Simulation summary

- amorphous In-Ga-Zn oxide (In:Ga:Zn = 1:4:1), O atom (neighbours Ga at 1.90 Å (which has 5 O), Zn at 1.99 Å (3 O), In at 2.20 Å (5 O), In at 2.22 Å (5 O); 2.56 Å from the defect) at interstitial H (charge -1; as H on metal; nearest metals Zn at 1.8 Å, In at 1.9 Å, Ga at 2.9 Å, Zn at 2.9 Å and In at 3.1 Å): DFT (r2SCAN) (remark: not checked against measurements; a learned potential made the glass; usually not the lowest form at this charge; without the cell's charged background, about 0.2 eV higher per unit of positive charge; with the core hole its sign may differ) initial-state O 1s core-level binding energy shift relative to the O average in the defect-free film -0.47 eV, initial-state chemical shift of the O 1s XPS binding energy from the same atom's defect-free value -0.50 eV
- an N dangling bond (backed by two Si and one Ga) with added F near the interface of Si3N4 on the polar faces of Al0.25Ga0.75N, 1.3 Å into the amorphous Si3N4 from interface 1, the metal face, (0001), of Al0.25Ga0.75N against Si3N4: HISS (remark: one site in one model; a lower structure may be missing; the passivant doesn't stay bonded at the defect; the defect moves or rebonds away from this site; the same calculation in HSE06 missed its lab check) (-1/-2) charge transition level above the VBM of Al₀.₂₅Ga₀.₇₅N 1.90 eV